Compound  Symmetry  System  Functional  Mobility of electrons at 900 K by AMSET along the second-best axis [cm²/(V s)]  Share of polar phonons in the pure crystal's scattering of electrons at 900 K [%]  Rate at which polar phonons scatter electrons in the pure crystal at 900 K [per ps]  Mobility with 10¹⁹ electrons per cm³ at 900 K by AMSET [cm²/(V s)]  Conductivity with 10¹⁹ electrons per cm³ at 900 K by AMSET [S/cm]  Peak power factor with electrons at 900 K by AMSET along the best axis [μW/(cm K²)]
Mg3BiSb5  #24  temperature: 900, carriers: electrons, doping: 19  r2SCAN meta-GGA  69  81  70.2  51  81  56.4